Computed values

Sc2MoO6 (P42/mnm), (110) surface, ending in O over 2 O
functional: r2SCAN
outward displacement of the outermost O atoms relative to the slab centre: -0.13 Å